First-principles data

## OH-terminated amorphous SiO2 (4.1 OH nm⁻²), adsorbed product of the step O-SiMe(OMe)2* + H2O → O-SiMe(OH)(OMe)* + MeOH (earlier: SiMe(OMe)3 binds at O-H and loses OMe as MeOH), coverage 0.69 × 10¹⁴ cm⁻²
r2SCAN on r2SCAN+rVV10 geometries results
remark: one small patch, and a learned potential made the glass; the surface is metastable, as it has a lower form; the product may have lower forms
adsorbate-induced vacuum level shift relative to the adsorbate-free surface: 0.03 eV

## bare hexagonal La2O3(0001), intact adsorbed acetylacetone (enol), coverage 0.83 per nm²
r2SCAN on r2SCAN+rVV10 geometries results
remark: at best metastable, as a reacted form is lower
adsorbate-induced vacuum level shift relative to the adsorbate-free surface: 0.12 eV

## Si0.5Ge0.5(100)-(2×1) slab whose dimer atoms each carry one H, adsorbed product of the step Si-H* + Sn(NMe2)4 → Si-Sn(NMe2)3* + HNMe2, coverage 0.82 × 10¹⁴ cm⁻²
r2SCAN on r2SCAN+rVV10 geometries results
remark: one random arrangement of the alloy; the product may have lower forms
adsorbate-induced vacuum level shift relative to the adsorbate-free surface: -0.05 eV

## OH-terminated amorphous Ta2O5 (4.7 OH nm⁻²), intact adsorbed EtOH, coverage 0.79 × 10¹⁴ cm⁻²
r2SCAN on r2SCAN+rVV10 geometries results
remark: one small patch, and a learned potential made the glass; the surface is metastable, as it has a lower form
adsorbate-induced vacuum level shift relative to the adsorbate-free surface: -0.10 eV

## cubic (zinc-blende) ZnS(110) with a 1:1 H2S:top-layer Zn ratio, one third of the H2S split to SH + H, reacted HNMe2 (turned into C2H8N (with H from the slab, with no bond to the surface)), coverage 0.82 × 10¹⁴ cm⁻²
r2SCAN on r2SCAN+rVV10 geometries results
remark: the surface is metastable, as it has a lower form; other products may be lower
adsorbate-induced vacuum level shift relative to the adsorbate-free surface: -0.58 eV

## clean β-Si3N4(0001) slab, intact adsorbed Ta(NMe2)5, coverage 0.67 × 10¹⁴ cm⁻²
r2SCAN on r2SCAN+rVV10 geometries results
remark: the surface is metastable, as it has a lower form; at best metastable, as a reacted form is lower
adsorbate-induced vacuum level shift relative to the adsorbate-free surface: -1.86 eV

## bare AlN(10-10), reacted SiH3(NMe2) (split into C2H8NSi (on Al and N) and H (on Al)), coverage 1.08 per nm²
r2SCAN on r2SCAN+rVV10 geometries results
remark: other products may be lower
adsorbate-induced vacuum level shift relative to the adsorbate-free surface: -0.61 eV

## bare bixbyite In2O3(111), intact adsorbed iPrOH, coverage 0.56 per nm²
r2SCAN on r2SCAN+rVV10 geometries results
adsorbate-induced vacuum level shift relative to the adsorbate-free surface: -0.46 eV

## bixbyite-phase Y2O3(111) after hydroxylation, with 3.1 OH/nm² in bridging positions, reacted SiMe3Cl (split into C3H9Si (on O) and Cl (on Y)), coverage 0.52 × 10¹⁴ cm⁻²
r2SCAN on r2SCAN+rVV10 geometries results
remark: other products may be lower
adsorbate-induced vacuum level shift relative to the adsorbate-free surface: 0.31 eV

## hydroxylated anatase TiO2(001), with 4.7 terminal OH per nm², adsorbed product of the step O-H* + SiH2(NEt2)2 → O-SiH2(NEt2)* + HNEt2, coverage 0.78 per nm²
r2SCAN on r2SCAN+rVV10 geometries results
remark: the real surface's full reconstruction is left out; the product may have lower forms
adsorbate-induced vacuum level shift relative to the adsorbate-free surface: -0.16 eV

## bare monoclinic ZrO2(-111), intact adsorbed octafluorocyclobutane, coverage 0.75 per nm²
r2SCAN on r2SCAN+rVV10 geometries results
adsorbate-induced vacuum level shift relative to the adsorbate-free surface: -0.32 eV

## GaN(0001) with its top Ga layer fully capped by NH2 and NH3 in a 3:1 ratio, reacted acetic acid (split into C2H3O2 (with no bond to the surface) and H (on N)), coverage 0.95 × 10¹⁴ cm⁻²
r2SCAN on r2SCAN+rVV10 geometries results
remark: the slab has an unscreened polarization field; other products may be lower
adsorbate-induced vacuum level shift relative to the adsorbate-free surface: 0.78 eV

## bare Ge(100) slab with p(2×2) dimer buckling, intact adsorbed NH3, coverage 0.78 × 10¹⁴ cm⁻²
r2SCAN on r2SCAN+rVV10 geometries results
adsorbate-induced vacuum level shift relative to the adsorbate-free surface: -0.72 eV

## OH-terminated amorphous HfO2 (6.7 OH nm⁻²), intact adsorbed GaCl3, coverage 0.84 × 10¹⁴ cm⁻²
r2SCAN on r2SCAN+rVV10 geometries results
remark: one small patch, and a learned potential made the glass; a bond of the surface opens
adsorbate-induced vacuum level shift relative to the adsorbate-free surface: 0.66 eV

## hydroxylated wurtzite ZnO(0001) with a bridging OH density of 5.6 × 10¹⁴ cm⁻², adsorbed product of the step O-Ga(NMe2)2* + H2O → O-Ga(NMe2)(OH)* + HNMe2 (earlier: Ga(NMe2)3 monomer binds at O-H and loses NMe2 as HNMe2), coverage 0.92 × 10¹⁴ cm⁻²
r2SCAN on r2SCAN+rVV10 geometries results
remark: the slab has an unscreened polarization field; the product may have lower forms
adsorbate-induced vacuum level shift relative to the adsorbate-free surface: 1.46 eV

## Si(100)-(2×1) with every dimer capped by one OH and one H, the OH groups aligned on one side of the row, intact adsorbed BuNH2, coverage 0.85 × 10¹⁴ cm⁻²
r2SCAN on r2SCAN+rVV10 geometries results
remark: the surface is metastable, as it has a lower form
adsorbate-induced vacuum level shift relative to the adsorbate-free surface: -0.14 eV

## bare GaAs (110) substrate, reacted F2 (split into F (on As) and F (on Ga)), coverage 0.74 × 10¹⁴ cm⁻²
r2SCAN on r2SCAN+rVV10 geometries results
remark: other products may be lower
adsorbate-induced vacuum level shift relative to the adsorbate-free surface: 0.44 eV

## hydroxylated α-Al2O3(0001), with 15.3 bridging OH per nm², intact adsorbed Si(OEt)4, coverage 0.73 per nm²
r2SCAN on r2SCAN+rVV10 geometries results
adsorbate-induced vacuum level shift relative to the adsorbate-free surface: -0.26 eV